Within PBEsol, Eu2Co3RuSi4 (C222) (uniaxially strained by +2% along [010]) is found to have a lattice constant a of 5.547 Å, a lattice constant b of 10.07 Å, a lattice constant c of 5.548 Å, a density of 7.439 g/cm³, a mean distance to the nearest neighbour of 2.422 Å and a shortest distance from Ru to its first shell of neighbours of 2.323 Å.

BaCaSnBiO6 (F-43m) (under 12 GPa pressure) was studied in MACE-MPA-0 (machine-learned potential), where its volume equals 14.3 Å³ per atom.

MgCd (P4/mmm) was studied in PBEsol, where its formation energy equals -0.11 eV per atom. Experiment gives MgCd (Pmma) a formation enthalpy of -16.7 kJ/mol (298 K).

Within r²SCAN, CaLaY2Te4 (P2/m) (uniaxially strained by +0.8% along [001]) is found to have a computed band gap of 0.00 eV.

AcLaTl2Te3Se (C2/m) (Cm order with 42% unlike pairs) was studied in PET-OMat-S (machine-learned potential), where its transverse speed of sound in a polycrystal equals 1.481 km/s and its elastic Debye temperature equals 144.9 K.

Lu3TlC (Pm-3m) was studied in r²SCAN, where its density of states within about 0.2 eV of the Fermi level equals 0.082 states/eV per atom.

Within HSE06, ScBiO3 (Cc) (uniaxially strained by +1.5% along [001]) is found to have a computed band gap of 3.84 eV.

Within HSE06, Mg2Cu (P-3m1) (fixed Al2Cu cell) is found to have a density of states within about 0.2 eV of the Fermi level of 0.247 states/eV per atom.